AgCuAl2Te4 in P-4m2, no. 115 was studied in r²SCAN with spin-orbit coupling, where its valence-band-edge spin splitting calculated with r²SCAN equals 0.000 meV, its valence-band-edge Rashba constant calculated with r²SCAN equals 0.06 eV Å, its CB-edge spin splitting Δc from r2SCAN equals 2 meV, its r2SCAN Rashba coefficient αR at the CBM equals 0.20 eV Å and its single-axis share of the spin texture at the conduction band minimum in r²SCAN equals 50 %. Within r²SCAN with spin-orbit coupling, GaAlS3 in R-3m, no. 166 is found to have a valence-band-edge spin splitting calculated with r²SCAN of 0.000 meV, a valence-band-edge Rashba constant calculated with r²SCAN of 0.00 eV Å, a CB-edge spin splitting Δc from r2SCAN of 0.000 meV, a r2SCAN Rashba coefficient αR at the CBM of 0.00 eV Å and a valley splitting at the valence band maximum (r2SCAN) of 0.000 meV. Be2PoTe in P3m1, no. 156 was studied in r²SCAN with spin-orbit coupling, where its valence-band-edge spin splitting calculated with r²SCAN equals 0.000 meV, its valence-band-edge Rashba constant calculated with r²SCAN equals 0.01 eV Å, its CB-edge spin splitting Δc from r2SCAN equals 5 meV, its r2SCAN Rashba coefficient αR at the CBM equals 0.32 eV Å and its single-axis share of the spin texture at the conduction band minimum in r²SCAN equals 98 %. Within r²SCAN with spin-orbit coupling, Rb2Ba2Te3 in I213 is found to have a valence-band-edge spin splitting calculated with r²SCAN of 1 meV, a CB-edge spin splitting Δc from r2SCAN of 1 meV and a valley splitting at the valence band maximum (r2SCAN) of 0.000 meV.